OFR2 predicts that Sc4Ag4AlIn3 (#44) (remark: doubtful: it includes the strain energy of another functional's geometry) has an energy of mixing from ScAgIn and ScAgAl in the P-6m2 structure of 3.092 meV/atom.